- amorphous InGaZnO₄ cooled from the melt at 270 K/ps, In atom (bonded to 6 O; 2.87 Å from the defect) at interstitial H (charge -1; as a hydroxyl; nearest metals Zn at 2.5 Å, Ga at 2.8 Å, In at 2.9 Å, Zn at 3.0 Å and Ga at 3.1 Å): LAK on r2SCAN geometries (remark: such values missed their lab check, which had only other elements; a learned potential made the glass; metals trap two of the electrons, and in HSE06 such forms are almost never as stable as charge +1; includes a lasting rearrangement of the glass) quadrupole coupling C_Q of ¹¹⁵In 241 MHz